Computed values

Compound	Symmetry	Case	Method	Remark	Result
ZnPbHg4S2Se4	Cm	-	GGA-PBEsol	-	formation enthalpy -0.28 eV per atom
NbNi7	Fm-3m	keeping the NbRh7 lattice	LDA	-	calculated E_gap 0.00 eV
LiBa2Fe2N3	C2/c	-	PBEsol+DMFT	-	largest long-lived d-shell local moment in the paramagnetic state 2.944 μ_B; max. d-shell μ_inst 3.139 μ_B
UFe2Si2	I4/mmm	+2.25% biaxial strain in the (001) plane	r²SCAN	doubtful; without LO-TO splitting	maximum zone-center phonon frequency (no LO-TO splitting) 402 cm⁻¹
In4PSb3	I-42m	keeping the In4AsSb3 lattice	CAM-B3LYP	-	calculated min. direct gap 2.185 eV
Sr3Mg4La	P4/mmm	-	PET-OMat-S (machine-learned potential)	-	formation enthalpy -0.06 eV per atom
MnFe2In3	P4/mmm	-	GGA-PBEsol	not the ground state	longitudinal acoustic velocity (polycrystalline average) 4.219 km s⁻¹; vt (polycrystal) 2.166 km s⁻¹; Debye temperature derived from elastic moduli 286.3 K
Zr8Ru3Pd	P4/mmm	-	GGA-PBEsol	-	formation enthalpy -0.43 eV per atom
YMnCuP2	I-4m2	-	SCAN+rVV10	not the ground state; doubtful: it relaxed to a cell whose proportions differ from the given one's by over 8%	net spin moment 0.68 μB/atom
NaLiZrF6	P312	-	OFR2	-	calculated E_gap 6.98 eV
Pb3HgTe4	P4/mmm	under 2 GPa	vdW-DF-cx	-	V/N 31.4 Å^3/atom
Ba3V2O7	I4/mmm	-	HSE06	-	calculated E_gap 0.00 eV
Nb2Re2S5Te3	P3m1	-2% biaxial strain in the (0001) plane	r2SCAN+D3(BJ)	-	lattice parameter a 3.304 Å; c-axis lattice parameter 25.46 Å; volumetric mass density 7.598 g/cm^3; avg. NN distance rNN 2.529 Å; shortest Re–X distance (X in the first shell) 2.366 Å; longest Re–neighbour distance in the first coordination sphere 2.700 Å
UIrGa5	P4/mmm	-	TM	-	N(E) within ~0.2 eV of EF 0.500 states/eV per atom
CH3N3O2Se	P-1	-0.8% biaxial strain in the (010) plane	rVV10	-	me* 2.77 m₀
Rh2CuGe	Fm-3m	-	GGA-PBEsol	-	N(E) within ~0.2 eV of EF 0.396 states/eV per atom; average electron speed at the Fermi level 5.131 10⁵ m/s; isotropic shear modulus μ (Hill approximation) 76.16 GPa; Hill-averaged Young's modulus 205.6 GPa; elastic stiffness coefficient c11 303.9 GPa; elastic stiffness coefficient c12 189.8 GPa
W4NiGaS8	F-43m	-	GFN1-xTB (tight binding)	-	K0 115 GPa
wolframite-type ScTaO4	P2/c	+2.4% uniaxial deformation along [010]	vdW-DF-C09	doubtful	reciprocal of the direction-averaged inverse hole effective mass 2.048 m₀
TiNb3Co7Cu	R3m	-4.5% uniaxial deformation along [11-20]	r²SCAN	-	mean lateral strain ε_lat 1.415 %
C2H5PO2	P1	under 4 GPa	HSE06+D3(BJ)	-	V/N 7.9 Å^3/atom
MoP2	C2/m	-	HSE06	-	formation enthalpy -0.58 eV per atom
kesterite Cu2ZnGeS4	I-4	-3% uniaxial strain along [110]	PET-OMat-S (machine-learned potential)	-	ΔE vs. the undeformed cell 5.255 meV per atom; uniaxial stress (tension positive) -2.939 GPa
Mo3Pt4Co	Cmm2	on the lattice of Mo3Ru4Co	MACE-MPA-0 (machine-learned potential)	-	K0 357 GPa
LiTaO3	Pnma	at 3 GPa	GLLB-SC	-	reciprocal of the direction-averaged inverse hole effective mass 3.756 m₀